Calculated properties

O interstitial (O_i) near the interface, o-Hf0.5Zr0.5O2(100) on a-Al2O3, 0.6 Å into the orthorhombic Hf0.5Zr0.5O2 from interface 1, bonded to 1 Al + 1 Hf + 1 O + 1 Zr at charge +2, bonded to 1 Al + 1 Hf + 1 Zr at charge -2; HSE (remark: one site in one model; a metastable level; this method missed its lab check); Fermi energy, from the orthorhombic Hf0.5Zr0.5O2 VBM, at which charge states +1 and 0 are equally stable: 0.94 eV; E_CBM(orthorhombic Hf0.5Zr0.5O2) − ε(+1/0): 4.62 eV; thermodynamic transition level ε(+1/0) relative to the valence band maximum of amorphous Al2O3: 0.62 eV; trap level (+1/0) below EC of a-Al2O3: 4.82 eV